Computed values

the gas-phase protolysis Rh(hfac)(CO)2 + HN(CH3)2 → Rh(N(CH3)2)(CO)2 + Hhfac, Hhfac: hexafluoroacetylacetone (enol), hfac: hexafluoroacetylacetonate by ωB97M-V//ωB97X-D3(BJ) (remark: this method missed its lab check on transition metals' reaction enthalpies) → enthalpy of reaction at 298 K 159.7 kJ/mol, ΔG_rxn (100 °C, 1 bar) 148.3 kJ/mol, ΔG_rxn (200 °C, 1 bar) 145.2 kJ/mol, ΔG_rxn (300 °C, 1 bar) 142.0 kJ/mol, ΔG_rxn (400 °C, 1 bar) 138.9 kJ/mol
protonolysis reaction NbF5(g) + PH3(g) → Nb(PH2)F4(g) + HF(g) by ωB97M-V//ωB97X-D3(BJ) (remark: this method missed its lab check on transition metals' reaction enthalpies) → enthalpy of reaction at 298 K 121.0 kJ/mol, ΔG_rxn (100 °C, 1 bar) 118.7 kJ/mol, ΔG_rxn (200 °C, 1 bar) 117.6 kJ/mol, ΔG_rxn (300 °C, 1 bar) 116.3 kJ/mol, ΔG_rxn (400 °C, 1 bar) 114.9 kJ/mol